Q: What does rev-vdW-DF2 give for one Rh adatom on Cl/Si(100)-(2×1) with Cl–Si–Si–Cl dimers (including reactions with the surface) (remark: the same calculation in r2SCAN+rVV10 missed its lab check; an atom lies within the surface; it reacts with the surface, and a lower structure may well be missing)?
A: The E_b = E_slab + E_atom − E_slab+atom is 5.21 eV.

Q: What does r2SCAN+rVV10 give for a Fe monomer on bare TiN(100) (no reaction with the surface) (remark: this method missed its lab check)?
A: The E_b = E_slab + E_atom − E_slab+atom is 2.59 eV.